DFT results

InAlP2 (P-4m2), Sb on Al's site / DD-RSH-CAM / distance from the Sb atom to its nearest neighbour, P (charge +2) 2.50 Å / displacement of the Sb atom from the lattice site (charge +2) 0.01 Å / distance from the Sb atom to its nearest neighbour, P (charge +1) 2.58 Å / displacement of the Sb atom from the lattice site (charge +1) 0.05 Å / distance from the Sb atom to its nearest neighbour, P (charge 0) 2.60 Å / displacement of the Sb atom from the lattice site (charge 0) 0.25 Å